Relaxed structures from a DFT study of the recoil ejection of InF from the surface of initially bare amorphous InGaZnO4, then modified (added HF: 7.7 per nm²)

They can include metastable forms, forms that only their symmetry keeps from distorting, and reference structures, such as a clean host or a free molecule. Many lattices were held, and may come from another functional. Learned potentials proposed many of the starting structures, and made any amorphous part.

A slab (9 F, 12 Ga, 15 H, 12 In, 51 O and 12 Zn atoms), relaxed in r2SCAN with the first 49 atoms held:
111
Lattice="10.829 0 0 0.3179 10.7511 0 0 0 26.3" pbc="T T F"
H 6.159 1.301 2.038
H 9.985 6.903 2
O 6.706 1.677 2.732
H 1.831 8.44 2.737
O 10.09 6.826 2.95
O 8.868 9.608 3.05
H 6.772 5.285 3.134
O 2.513 8.651 3.381
H 3.297 10.146 3.561
Zn 3.717 7.121 3.902
Zn 6.086 3.032 4.03
O 6.423 4.947 3.963
O 2.601 5.678 4.016
In 7.698 0.346 4.124
Zn 0.766 6.134 4.088
Ga 9.493 8.29 4.071
O 3.888 10.652 4.162
O 5.386 7.717 4.442
O 4.489 2.702 5.114
O 0.259 7.92 5.051
O 1.716 3.176 5.243
Zn 1.709 9.127 5.236
Ga 4.83 9.322 5.173
O 7.258 2.042 5.269
In 2.622 1.39 5.402
H 9.552 5.044 5.396
O 10.501 5.272 5.447
O 6.345 10.305 5.376
O 8.415 7.617 5.45
In 3.377 4.463 5.578
In 6.727 6.307 5.645
O 9.246 10.389 5.787
O 0.994 0.127 5.881
O 3.435 8.629 6.243
In 5.629 1.426 6.6
O 8.09 4.944 6.619
O 4.987 5.459 6.582
Ga 10.218 0.599 6.681
O 9.913 2.411 6.734
Zn 8.079 2.971 6.749
In 10.23 7.105 6.838
In 7.68 9.351 6.783
In 0.573 3.853 6.89
O 3.678 0.929 7.12
O 2.184 5.177 7.183
Zn 4.381 7.154 7.381
O 6.287 7.765 7.385
O 6.467 2.804 7.964
Zn 2.419 8.977 7.968
O 0.624 8.335 7.955
O 6.495 0.048 8.075
O 10.423 5.449 8.194
Zn 5.648 4.563 8.293
O 8.797 8.26 8.331
O 10.027 0.214 8.469
O 1.352 2.419 8.463
Ga 8.668 4.98 8.534
Ga 2.821 1.285 8.712
O 3.296 7.439 8.947
Ga 10.275 9.222 9.075
In 2.181 5.664 9.17
O 7.08 5.728 9.183
Ga 7.125 7.611 9.191
H 5.591 9.466 9.181
O 2.606 10.374 9.254
O 8.722 3.316 9.424
In 10.366 2.024 9.562
O 4.116 4.697 9.572
In 6.523 1.388 9.681
O 4.244 1.758 9.793
O 5.663 8.714 9.8
F 8.458 0.86 10.504
Ga 4.438 3.292 10.741
F 0.644 3.699 10.72
H 4.601 5.675 10.69
Zn 4.04 8.061 10.719
O 10.759 9.303 10.827
O 6.289 3.159 10.917
O 7.835 8.041 10.932
O 9.161 5.406 10.951
O 1.386 6.204 10.957
Zn 1.823 10.424 10.984
Ga 7.93 3.975 11.16
O 5.964 0.166 11.386
O 0.255 1.175 11.359
H 4.999 0.229 11.49
O 4.653 6.287 11.495
Ga 10.846 5.262 11.779
Zn 0.748 7.869 11.845
H 5.517 6.172 11.936
O 2.55 8.759 11.878
Ga 6.883 9.245 12.021
Zn 9.922 10.748 11.977
F 2.795 0.807 12.164
O 3.287 3.535 12.193
Ga 8.508 6.8 12.159
F 8.93 3.027 12.353
H 3.18 4.481 12.387
F 7.144 5.401 12.406
F 5.173 8.781 12.536
In 1.471 2.404 12.551
H 2.998 9.006 12.703
O 10.251 6.825 12.811
F 8.311 10.15 12.878
O 0.688 4.253 13.242
F 7.492 7.826 13.402
O 10.946 10.19 13.701
H 10.903 4.16 13.982
H 0.266 0.242 14.101
F 0.952 1.57 14.348
H 10.332 9.819 14.35
